missing O atom near the interface of amorphous Al₂O₃ with amorphous InGaZnO₄, at a depth of 6.6 Å in amorphous InGaZnO₄ from interface 2, with 2 Ga, 1 In and 1 Zn nearest neighbors | TASK (remark: one site in one model; shallow levels aren't counted; includes a wider rearrangement of the stack; a lower structure may be missing) | stable charge state at the a-InGaZnO₄ VBM 2 e | thermodynamically stable charge state for E_F at the a-InGaZnO₄ CBM 0.00 e
gas-phase reaction WF5 + NH3 → WF4(NH2) + HF | PBE0-D3(BJ) (remark: not checked against measurements) | ΔH(298 K) of reaction -25.8 kJ mol⁻¹ | ΔrS(298 K, 1 bar) -22 J/(mol K)